Simulation summary

When interstitial Li in Li4WO5 (P-1) is calculated with r2SCAN with HSE06 band edges (remark: further charges may be stable), the N_unpaired (q = +1) is 0.00 and the N_unpaired (q = 0) is 1.
We ran r2SCAN with HSE06 band edges on the point defect Ti_Ta in monoclinic lanthanum tantalate and found that its N_unpaired (q = +2) is 1, its N_unpaired (q = +1) is 0.00, its N_unpaired (q = -1) is 0.00 and its N_unpaired (q = -2) is 1.
We ran r2SCAN with HSE06 band edges on the point defect V_Al in AlBaFO₄Sr₂ (I4/mcm) and found that its N_unpaired (q = +3) is 2, its N_unpaired (q = +2) is 1, its N_unpaired (q = +1) is 0.00, its N_unpaired (q = 0) is 1, its N_unpaired (q = -1) is 2 and its N_unpaired (q = -2) is 1.
We ran r2SCAN with HSE06 band edges on Cr on Al's site in wurtzite AlN (P63mc) and found that its N_unpaired (q = +3) is 0.00, its N_unpaired (q = +2) is 1, its N_unpaired (q = +1) is 2, its N_unpaired (q = 0) is 3, its N_unpaired (q = -1) is 4 and its N_unpaired (q = -2) is 5.
When the point defect Mn_In in ordered AgInTe₁.₅S₀.₅ (C2) is calculated with r2SCAN+rVV10 with HSE06 band edges, the N_unpaired (q = 0) is 4 and the N_unpaired (q = -1) is 5.
When the point defect Fe_Sn in MgO₅Sn₂ (Cmcm) is calculated with r2SCAN with HSE06 band edges (remark: further charges may be stable), the N_unpaired (q = +1) is 3, the N_unpaired (q = 0) is 4 and the N_unpaired (q = -1) is 5.
When As vacancy in Zn2Si2AsP3 (C2) is calculated with r2SCAN with HSE06 band edges, the N_unpaired (q = +1) is 0.00, the N_unpaired (q = 0) is 1 and the N_unpaired (q = -1) is 0.00.
When Mg on Al's site in Y3AlO6 (Cmc21) is calculated with r2SCAN with HSE06 band edges (remark: further charges may be stable), the N_unpaired (q = 0) is 1 and the N_unpaired (q = -1) is 0.00.
When the point defect N_O in B₃Ca₅FO₉ (Cm) (Wyckoff 4b, (x, y, z) = (0.43, 0.23, 0.24)) is calculated with r2SCAN with HSE06 band edges, the N_unpaired (q = +1) is 0.00, the N_unpaired (q = 0) is 1 and the N_unpaired (q = -1) is 0.00.
When Al on Hf's site in BaHf(PO4)2 (C2/m) is calculated with r2SCAN with HSE06 band edges (remark: further charges may be stable), the N_unpaired (q = 0) is 1 and the N_unpaired (q = -1) is 0.00.
We ran r2SCAN with HSE06 band edges on the point defect Hᵢ in ilmenite-type magnesium metatitanate and found that its N_unpaired (q = +1) is 0.00, its N_unpaired (q = 0) is 1 and its N_unpaired (q = -1) is 0.00.
When the point defect Cuᵢ in Cu₂O₄Sr (I4₁/a) is calculated with r2SCAN with HSE06 band edges (remark: further charges may be stable), the N_unpaired (q = +3) is 0.00, the N_unpaired (q = +2) is 1, the N_unpaired (q = +1) is 0.00 and the N_unpaired (q = -1) is 2.
We ran r2SCAN with HSE06 band edges on the point defect Mn_Li in β-lithium orthotantalate (8f site at (0.18, 0.38, 0.36)) and found that its N_unpaired (q = +3) is 3, its N_unpaired (q = +2) is 4, its N_unpaired (q = +1) is 5, its N_unpaired (q = 0) is 4, its N_unpaired (q = -1) is 3 and its N_unpaired (q = -3) is 1.
When the point defect Li_Ca in calcium orthostannate (Imma) (crystallographic site 4e, x/a = 0, y/b = 0.25, z/c = 0.61) is calculated with r2SCAN with HSE06 band edges (remark: further charges may be stable), the N_unpaired (q = 0) is 1 and the N_unpaired (q = -1) is 0.00.
When the point defect Siᵢ in high-temperature clinoenstatite (magnesium metasilicate) is calculated with r2SCAN with HSE06 band edges (remark: further charges may be stable), the N_unpaired (q = +4) is 0.00, the N_unpaired (q = +3) is 1, the N_unpaired (q = +2) is 0.00 and the N_unpaired (q = 0) is 0.00.
When Mg on Sc's site in YSc3O6 (Ia-3) is calculated with r2SCAN with HSE06 band edges, the N_unpaired (q = +1) is 0.00, the N_unpaired (q = 0) is 1 and the N_unpaired (q = -1) is 0.00.
We ran r2SCAN with HSE06 band edges on the point defect Oᵢ in tungsten(VI) oxide (P2₁/c) and found that its N_unpaired (q = +2) is 0.00, its N_unpaired (q = +1) is 1, its N_unpaired (q = 0) is 0.00 and its N_unpaired (q = -2) is 0.00.
We ran r2SCAN with HSE06 band edges on the point defect Vac_O in SVAP (P6₃/m) (6h site at (0.53, 0.13, 0.25)) (remark: further charges may be stable) and found that its N_unpaired (q = +2) is 0.00, its N_unpaired (q = +1) is 1 and its N_unpaired (q = 0) is 0.00.
We ran r2SCAN with HSE06 band edges on the point defect La_Ca in Ag₂CaO₄ (I4₁/a) (remark: further charges may be stable) and found that its N_unpaired (q = +1) is 0.00 and its N_unpaired (q = 0) is 1.
We ran r2SCAN with HSE06 band edges on the point defect F_O in Y₃Ga₅O₁₂ garnet and found that its N_unpaired (q = +1) is 0.00, its N_unpaired (q = 0) is 1 and its N_unpaired (q = -1) is 0.00.
We ran r2SCAN with HSE06 band edges on the point defect N_O in Bi₆O₁₂Se (R3̄) (18f site at (0.04, 0.16, 0.89)) and found that its N_unpaired (q = +3) is 0.00, its N_unpaired (q = +2) is 1, its N_unpaired (q = +1) is 0.00, its N_unpaired (q = 0) is 1 and its N_unpaired (q = -1) is 0.00.
We ran r2SCAN with HSE06 band edges on the point defect Mg_Na in O3-NaO₂Rh (R3̄m) (remark: further charges may be stable) and found that its N_unpaired (q = +1) is 0.00 and its N_unpaired (q = 0) is 1.
We ran r2SCAN+rVV10 with HSE06 band edges on the point defect V_Se in ordered SrSe₀.₂S₀.₈ (C2/m) (remark: further charges may be stable) and found that its N_unpaired (q = +2) is 0.00, its N_unpaired (q = +1) is 1 and its N_unpaired (q = 0) is 0.00.
We ran r2SCAN with HSE06 band edges on the point defect V_Mg in Mg₆O₈Zr (Fm3̄m) (remark: The perfect crystal gains by a distortion that a defect or a carrier set off in another calculation, so it is probably unstable at 0 K, and these numbers are for the undistorted form) and found that its N_unpaired (q = -1) is 1 and its N_unpaired (q = -2) is 0.00.
We ran r2SCAN with HSE06 band edges on the point defect Nᵢ in ordered Ga₀.₇₅Al₀.₂₅N (Pm) (remark: further charges may be stable) and found that its N_unpaired (q = +3) is 0.00, its N_unpaired (q = +2) is 1, its N_unpaired (q = +1) is 2, its N_unpaired (q = 0) is 1 and its N_unpaired (q = -1) is 0.00.
When interstitial H in TlCd(NO2)3 (R3) is calculated with r2SCAN with HSE06 band edges, the N_unpaired (q = +1) is 0.00, the N_unpaired (q = 0) is 1 and the N_unpaired (q = -1) is 0.00.
When the point defect Li_Sr in α-strontium orthophosphate (6c lattice site at (0, 0, 0.21) in reduced coordinates) is calculated with r2SCAN with HSE06 band edges (remark: further charges may be stable), the N_unpaired (q = 0) is 1 and the N_unpaired (q = -1) is 0.00.
When the point defect Vac_Ba in barium metavanadate (C222) (2a position with (x, y, z) = (0, 0, 0)) is calculated with r2SCAN with HSE06 band edges (remark: further charges may be stable), the N_unpaired (q = +3) is 1, the N_unpaired (q = 0) is 0.00 and the N_unpaired (q = -2) is 0.00.
We ran r2SCAN+rVV10 with HSE06 band edges on the point defect Sr_Au in Au₂S₂Sr (I4₁/amd) and found that its N_unpaired (q = +1) is 0.00, its N_unpaired (q = 0) is 1 and its N_unpaired (q = -1) is 0.00.
We ran r2SCAN with HSE06 band edges on the point defect Oᵢ in Al₄GeO₈ (C2/m) and found that its N_unpaired (q = +1) is 1, its N_unpaired (q = 0) is 0.00, its N_unpaired (q = -1) is 1 and its N_unpaired (q = -2) is 0.00.
When N on Se's site in AlSiSe3 (P-31m) is calculated with r2SCAN+rVV10 with HSE06 band edges, the N_unpaired (q = +1) is 0.00, the N_unpaired (q = 0) is 1 and the N_unpaired (q = -1) is 0.00.
We ran r2SCAN+rVV10 with HSE06 band edges on the point defect S_Ge in delta-germanium(IV) sulfide and found that its N_unpaired (q = +2) is 0.00, its N_unpaired (q = +1) is 1, its N_unpaired (q = 0) is 0.00, its N_unpaired (q = -1) is 1 and its N_unpaired (q = -2) is 0.00.